DFT results

formula & system & method & remark & E$_{b}$ = E$_{slab}$ + E$_{atom}$ − E$_{slab}$+atom [eV] \\
\hline
a single Ru adatom on Si(111), with one CH3 on each top Si atom & unreacted with the surface & rev-vdW-DF2 & the same calculation in r2SCAN+rVV10 missed its lab check; may include a change of the surface itself; an atom lies within the surface & 5.13 \\
one Mo atom adsorbed on F-covered TiN(111) (1 ML F at the positions of the next N plane) & no chemical reaction with the support & r2SCAN+rVV10 & this method missed its lab check; rests on an intact structure that is metastable against reacting with the surface; an idealized termination & 0.20 \\